Computed values

r²SCAN+rVV10 gives the band of the O-H stretch of weakly hydrogen-bonded OH bonded to Si (the lower in wavenumber of 2 such; 2 modes per cell) at the reacting site before the step O-H* + SiMe3(OMe) → O-SiMe2(OMe)* + CH4 on α-cristobalite SiO2(101) surface with 4.9 single silanol groups per nm² (1.6 nm² cell) an average length of the stretching bonds of 0.968 Å, a Cartesian harmonic force constant k coupling the two atoms along their bond of 47.1 eV/Å² and a H···O hydrogen bond distance of 2.30 Å.